DFT-LDA run on V2CP MAX phase finished: DOS within ~0.2 eV of E_F = 0.438 states/eV per atom
DFT (PBEsol) run on HfGeO4 (space group I41/a), +2.4% uniaxial strain along [100] finished: strain energy = 5.732 meV/atom, uniaxial stress (tension positive) = 7.497 GPa
SCAN run on MoCr7 (space group I4/mmm, #139) finished: DOS within ~0.2 eV of E_F = 0.611 states/eV per atom
TASK run on Ac4N2Se3 (space group C2/m, #12) finished: effective mass of electrons = 0.64 m0